formula	space group	case	experiment	theory	remark	result
CuIn4MnSe8	R3m	neutral In(i) center, supercell size: 28 atoms	-	DFT-LDA	-	density of states within about 0.4 eV of the Fermi level 0.234 states/eV per atom; spin polarisation near the Fermi level 12.91 %; net spin moment of the cell 8.562 μB; largest spin moment on one atom 4.052 μB
InAl3P3Sb	Pm	-	-	GGA-PBEsol	doubtful	static dielectric constant 12
Pb6SnSe4Te3	Cm	Bi(Pb) center (site 3 of 6), substitution level 1/18	-	HSE	-	computed widest gap near the Fermi level 0.498 eV; computed gap between filled and empty levels 0.000 eV
In3Se4	R-3m	Pt(In) center (6-fold site), substitution level 1/12	-	r²SCAN	-	density of states within about 0.4 eV of the Fermi level 0.144 states/eV per atom
Au6GeBi2	P-3m1	-	-	PET-OMat-S (machine-learned potential)	doubtful: it relaxed to a cell whose proportions differ from the given one's by over 8%	elastic constant C44 2.85 GPa; Poisson's ratio (Hill average) 0.461
Sr2IrGe	R3m	-	-	r2SCAN+rVV10+SOC	-	density of states within about 0.4 eV of the Fermi level 0.753 states/eV per atom
Cr2GaN	R3m	-	-	HSEsol	-	net magnetic moment 1.2 μB per atom
BeHgS2	I-42d	-	-	GGA-PBEsol	-	elastic constant C13 61.07 GPa; elastic constant C33 95.99 GPa; elastic constant C44 43.18 GPa; Poisson's ratio (Hill average) 0.307; longitudinal speed of sound in a polycrystal 4.507 km/s; transverse speed of sound in a polycrystal 2.379 km/s
Ir5Rh4Co	P4/mmm	-	-	r²SCAN	-	density of states within about 0.2 eV of the Fermi level 1.112 states/eV per atom; spin polarisation near the Fermi level -2.95 %; largest spin moment on one atom 1.926 μB
Cu5Sb	C2/m	Bi(Sb) center, substitution level 1/6	-	GGA-PBEsol	-	substitution energy 0.8 eV
Ba3SrNb2O9	P-3m1	Rb(Ba) center (12-fold site), substitution level 1/9	-	BEEF-vdW	doubtful: it includes the strain energy of another functional's geometry	substitution energy 4.5 eV
Pb2Se5	P1	neutral Pb interstitial, 35-atom cell	-	HSE	-	largest shift of a host atom 1.097 Å
antiperovskite Sr3GeO	Pnma	Sn(Ge) center, substitution level 1/8	-	HSE	-	computed widest gap near the Fermi level 0.628 eV; computed gap between filled and empty levels 0.628 eV
Ti6Ir5	Cmmm	(010) surface plane, t_film = 12.7 Å	-	r²SCAN	-	surface energy 2.0 J/m²
FrLi2As	Pmmn	(010) surface plane, t_film = 7.0 Å	-	HISS	-	ionization potential 3.0 eV
Ca3Mg4	P6_3/m	(0001) surface plane, t_film = 13.6 Å	-	HSE	doubtful: it includes the strain energy of another functional's geometry	surface energy 0.5 J/m²
Sc4Au3Sn	R-3m	-	-	PET-MAD-S 1.6 (machine-learned potential)	without LO-TO splitting	highest zone-center phonon frequency 215 cm⁻¹
SnGe	P-4m2	As(Ge) center (next to 2 Ge and 2 Sn), substitution level 1/16	-	HSE	doubtful	substitution energy 0.2 eV
BaAu2SiS3Se	P1	-	-	GGA-PBEsol	-	formation energy -0.8 eV per atom
Sr3Al2Hf3O12	R3	neutral O vacancy (site 3 of 4), 40-atom cell, from the pure elements	-	MS-PBEl	doubtful: it includes the strain energy of another functional's geometry	formation energy 6.3 eV
In3GaAl2N6	C2	(100) surface, 9.9 Å film	-	HSEsol	-	ionization potential 5.9 eV
TlSe-type InGaTe2	-	Co(Ga) center, substitution level 1/8	-	r²SCAN	doubtful: the moment doesn't fit the electron count, so bands are partly filled on this k-mesh	net spin moment of the cell 3.103 μB; largest spin moment on one atom 2.341 μB
NaSc2BiO6	R3	-	-	HSE	doubtful	computed widest gap near the Fermi level 3.286 eV
In2S3	Pbam	-	In2S3 (β, I41/amd): smallest direct gap 2.03 eV (300 K, optical)	HISS	-	computed smallest direct gap 2.528 eV; hole mass (harmonic mean over directions) 0.693 m_e